First-principles data

AlClI$_3$ adsorbed on Al/Cu-terminated η2-CuAl(001) (axes b < c < a) / rev-vdW-DF2 / nearest surface Cu distance from adsorbate Al 2.33 Å / shortest bond from adsorbate Al to surface Al 3.08 Å / nearest surface Al distance from adsorbate Cl 2.31 Å / nearest surface Al distance from adsorbate I 2.70 Å / r(Al–Cl) within the adsorbate 2.52 Å / longest intra-adsorbate Al-I bond length 3.00 Å